DFT results

## ordered In0.125Ga0.875 (I4/mmm)
RPA@r2SCAN results
remark: doubtful: the cell and its end members may not have kept one structure
energy of mixing from In and Ga in the I4/mmm structure: 28.29 meV/atom